DFT results

Calculations on Ni3AgIn4 [Im-3m, #229] (applied [001]–[110] shear of +1.5%) with DFT-LDA yield an electronic DOS in a window of about ±0.2 eV centered on the Fermi energy of 0.391 states/eV per atom.

Calculations on VW2Se4Te2 [P3m1, #156] (cell parameters taken from TaW2Se4Te2) with r2SCAN+rVV10 yield an electronic DOS in a window of about ±0.2 eV centered on the Fermi energy of 0.082 states/eV per atom, a spin polarisation near the Fermi level of -85.19 % and a maximum site-projected spin moment of 1.100 Bohr magnetons.

With rMS-RPBEl, we obtain for AlB2NSb2 [P3m1, #156] an electronic DOS in a window of about ±0.2 eV centered on the Fermi energy of 0.062 states/eV per atom.

With DFT (r2SCAN), we obtain for CaYLi2Ga2 [P-3m1, #164] an electronic DOS in a window of about ±0.2 eV centered on the Fermi energy of 0.615 states/eV per atom.

Calculations on BaPdAuGa [R3m, #160] with DFT (r2SCAN) yield an electronic DOS in a window of about ±0.2 eV centered on the Fermi energy of 0.512 states/eV per atom, an average band velocity magnitude at EF of 6.151 10⁵ m/s, an isotropic shear modulus μ (Hill approximation) of 21.10 GPa, a Hill-averaged Young's modulus of 56.67 GPa, a c11 of 103.5 GPa and a c12 of 55.17 GPa.

Calculations on TaW6Ru [P4/mmm, #123] with rSCAN yield an electronic DOS in a window of about ±0.2 eV centered on the Fermi energy of 0.664 states/eV per atom.

With DFT (PBEsol), we obtain for Nb4InGaC2 [P-6m2, #187] (-1.6% equibiaxial strain in (0001)) an electronic DOS in a window of about ±0.2 eV centered on the Fermi energy of 0.423 states/eV per atom, a strain energy Es of 7.578 meV/atom and an average in-plane normal stress (+ tensile, − compressive) of -5.199 GPa.

With TM, we obtain for cubic Laves phase NbCr2 an electronic DOS in a window of about ±0.2 eV centered on the Fermi energy of 1.097 states/eV per atom.

With HISS, we obtain for NbC [P-6m2] an electronic DOS in a window of about ±0.2 eV centered on the Fermi energy of 0.638 states/eV per atom, an average band velocity magnitude at EF of 4.287 10⁵ m/s, an isotropic shear modulus μ (Hill approximation) of 114.7 GPa, a Hill-averaged Young's modulus of 306.1 GPa, a total energy with respect to the NaCl-type structure of 518.0 meV/atom and a Voigt-Reuss-Hill Poisson ratio ν_VRH of 0.335. Experiment gives NbC (Fm-3m) a shear modulus of 167 GPa (average shear modulus), a Young's modulus of 580 GPa and a Poisson's ratio of 0.229.

With LAK, we obtain for In3GaN3Sb [P3m1, #156] (ε_[0001] = +1.5%, uniaxial) an electronic DOS in a window of about ±0.2 eV centered on the Fermi energy of 0.160 states/eV per atom.

With TM, we obtain for TaPt6Sb [P4/mmm] an electronic DOS in a window of about ±0.2 eV centered on the Fermi energy of 0.709 states/eV per atom.

Calculations on MnFe3 [R-3m] (+2.4% uniaxial strain along [0001]) with SCAN (remark: doubtful: the run may have ended in a false, metastable or unconverged electronic or spin state) yield an electronic DOS in a window of about ±0.2 eV centered on the Fermi energy of 0.632 states/eV per atom, an average band velocity magnitude at EF of 3.913 10⁵ m/s, a spin polarisation near the Fermi level of 20.39 % and a maximum site-projected spin moment of 2.410 Bohr magnetons.

With DFT-LDA, we obtain for FeRh4AuGa2 [P4/mmm, #123] an electronic DOS in a window of about ±0.2 eV centered on the Fermi energy of 0.720 states/eV per atom, a spin polarisation near the Fermi level of 8.59 %, an isotropic shear modulus μ (Hill approximation) of 67.90 GPa, a Hill-averaged Young's modulus of 185.7 GPa, a c11 of 302.6 GPa and a c12 of 165.6 GPa.

Calculations on CdGa3 [Cmmm] with r2SCAN-L yield an electronic DOS in a window of about ±0.2 eV centered on the Fermi energy of 0.341 states/eV per atom and an average band velocity magnitude at EF of 12.01 10⁵ m/s.

Calculations on Hf2S [P63/mmc, #194] with r2SCAN+SOC yield an electronic DOS in a window of about ±0.2 eV centered on the Fermi energy of 0.438 states/eV per atom.

Calculations on Ta3VCo2 [Fmm2, #42] (uniaxial strain ∥ [001]: +1.5%, transverse dimensions constant) with hybrid DFT (HSE06) yield an electronic DOS in a window of about ±0.2 eV centered on the Fermi energy of 0.585 states/eV per atom.

With hybrid DFT (HSE06), we obtain for TaCr2BC [Pmc21, #26] (cell parameters taken from TaMo2BC) an electronic DOS in a window of about ±0.2 eV centered on the Fermi energy of 0.277 states/eV per atom, a spin polarisation near the Fermi level of -2.73 % and a maximum site-projected spin moment of 2.076 Bohr magnetons.

Calculations on D022 TaAl3 with DFT (PBEsol) yield an electronic DOS in a window of about ±0.2 eV centered on the Fermi energy of 0.170 states/eV per atom and an average band velocity magnitude at EF of 3.360 10⁵ m/s.

With rev-vdW-DF2, we obtain for NiGeS2 [P4/nmm] an electronic DOS in a window of about ±0.2 eV centered on the Fermi energy of 0.273 states/eV per atom.

Calculations on D022 NbAl3 (applied [100]–[001] shear of +1.5%) with hybrid DFT (HSE06) yield an electronic DOS in a window of about ±0.2 eV centered on the Fermi energy of 0.118 states/eV per atom, a strain energy Es of 1.270 meV/atom and a shear stress τ of 1.727 GPa.

Calculations on Ba2CoOsO6 [Fm-3m, #225] with DFT (r2SCAN) yield an electronic DOS in a window of about ±0.2 eV centered on the Fermi energy of 0.712 states/eV per atom, a spin polarisation near the Fermi level of 30.21 % and a maximum site-projected spin moment of 2.787 Bohr magnetons.

Calculations on Ir2RhAl4 [R-3m, #166] with DFT (PBEsol) yield an electronic DOS in a window of about ±0.2 eV centered on the Fermi energy of 0.422 states/eV per atom, an isotropic shear modulus μ (Hill approximation) of 81.08 GPa, a Hill-averaged Young's modulus of 212.8 GPa, a c11 of 319.9 GPa, a c12 of 131.7 GPa and a c13 of 128.2 GPa.

With hybrid DFT (HSE06), we obtain for Ti3MoCo2Si3 [Amm2, #38] (+2% equibiaxial strain in (001)) an electronic DOS in a window of about ±0.2 eV centered on the Fermi energy of 0.381 states/eV per atom, a strain energy Es of 11.79 meV/atom and an average in-plane normal stress (+ tensile, − compressive) of 6.838 GPa.

Calculations on TiV2CrC4 [R3m] (+0.75% biaxial strain in the (0001) plane) with vdW-DF2 yield an electronic DOS in a window of about ±0.2 eV centered on the Fermi energy of 0.582 states/eV per atom.

With rev-vdW-DF2, we obtain for ZnV2S6 [C2/m] (remark: doubtful) an electronic DOS in a window of about ±0.2 eV centered on the Fermi energy of 0.523 states/eV per atom.

With mBEEF, we obtain for AuCu5Sn2 [Pmm2, #25] an electronic DOS in a window of about ±0.2 eV centered on the Fermi energy of 0.255 states/eV per atom.

With HSEsol, we obtain for Pd3Ag2 [P4/mmm, #123] (+1% equibiaxial strain in (001)) an electronic DOS in a window of about ±0.2 eV centered on the Fermi energy of 0.459 states/eV per atom, a strain energy Es of 1.441 meV/atom and an average in-plane normal stress (+ tensile, − compressive) of 1.284 GPa.

With DFT (PBEsol), we obtain for Ti2V4Pd3 [Fmm2, #42] (applied [010]–[001] shear of +1.5%) an electronic DOS in a window of about ±0.2 eV centered on the Fermi energy of 1.327 states/eV per atom, a strain energy Es of 0.863 meV/atom and a shear stress τ of 1.275 GPa.

With DFT-LDA, we obtain for Ca2La2Pd2CuAg [Cm, #8] an electronic DOS in a window of about ±0.2 eV centered on the Fermi energy of 0.708 states/eV per atom.

With rSCAN, we obtain for NbW [Amm2] an electronic DOS in a window of about ±0.2 eV centered on the Fermi energy of 0.627 states/eV per atom.

With AM05, we obtain for Y2Cr2Si3 [C2/m, #12] an electronic DOS in a window of about ±0.2 eV centered on the Fermi energy of 0.718 states/eV per atom.

Calculations on CoNi7 [Fm-3m] with DFT-LDA yield an electronic DOS in a window of about ±0.2 eV centered on the Fermi energy of 1.528 states/eV per atom, a spin polarisation near the Fermi level of -79.78 % and a maximum site-projected spin moment of 1.604 Bohr magnetons.